low-density amorphous InGaZnO4 (5.24 g/cm³), Ga atom (bonded to 4 O at 1.81 to 1.90 Å) (the lower in coupling of 2 such), sample 4, generated by quenching, no defect introduced | r²SCAN with semicore states (remark: such values missed their lab check; a learned potential made the glass) | quadrupole coupling C_Q of ⁷¹Ga: 19.3 MHz
F-43m InAs host with tellurium incorporated at 3.7% of the arsenic lattice positions (6.6×10²⁰ cm⁻³), neutral dopants in a periodic supercell, lattice constants fixed at the undoped r2SCAN+rVV10 values, without SOC | HSE06 on r²SCAN geometries (remark: this method missed its lab check) | calculated change in the band gap (undoped host with as many electrons in jellium): -0.038 eV
SiHI2 adsorbed on RhSi(011) (MnP type, b < a < c setting) with Si termination | rev-vdW-DF2 (remark: some starts fell apart, so it may be short-lived) | net Bader charge on the adsorbate: 0.15 e | work function change on adsorption (one adsorbate per 1.58 nm²): -0.15 eV | highest harmonic wavenumber of the adsorbate: 1590 cm-1
TaSn2 (Fddd), r2SCAN structure, axes a < b < c | PBEsol | ballistic conductance per area (across the (111) plane): 0.421 ×10¹⁵ S/m²
vacancy-compensated Be-doped Hf0.5Zr0.5O2 in the antipolar Pbca structure, 6.25% Be on cation sites, 3.12% V_O on O sites, zero stress, one Hf15Zr15Be2O62 special quasirandom structure (SQS) | r²SCAN+rVV10 (remark: not checked against measurements) | shortest edge of the pseudocubic cell: 5.027 Å | middle edge of the pseudocubic cell: 5.083 Å | longest edge of the pseudocubic cell: 5.206 Å
two H at a single O vacancy site in amorphous In Ga Zn oxide with In, Ga and Zn in the atomic ratio 4:1:1, Fermi energy set to the CBM, with respect to ½O2 and ½H2 | DD-PBE0 (remark: a learned potential made the glass; not checked against measurements) | standard deviation over sites of the formation energy (charge +2): 0.33 eV | standard deviation over sites of the formation energy (charge 0): 0.41 eV
H-terminated Ge(110), reaction Si2H6(g) + H* → SiH3* + SiH4(g) (exchange with a surface group; the molecule's Si atom gives one of its own H atoms to the leaving group, and takes the surface's) at a surface Ge atom, 1.36 nm² slab cell | r²SCAN+rVV10 | length of the new Si-Ge bond in the product: 2.39 Å | length of the new Si-H bond in the product: 1.48 Å
Cu(CH3NC(CH3)NCH2) adsorbed on Al-terminated θ-CuAl2(001) | optB88-vdW//rev-vdW-DF2 (remark: the same calculation in rev-vdW-DF2 missed its lab check; some starts fell apart, so it may be short-lived) | formation energy (against Cu(s), CH4(g), NH3(g) and H2(g)): 3.17 eV